Simulation summary

| Formula | Symmetry | System | Method | Mean outward relaxation of the nearest neighbours around the defect [Å] | Largest displacement of a host atom [Å] |
|---|---|---|---|---|---|
| hexagonal SnC | P6$_3$mc, #186 | point defect V$_\text{Sn}^{0}$ (site 1 of 2), periodic cell with 32 atoms | r²SCAN | 0.212 | 0.224 |
| chalcopyrite CuAlSe2 | I-42d | neutral Al-on-Cu antisite, 32-atom cell | GGA-PBE | 0.060 | 0.067 |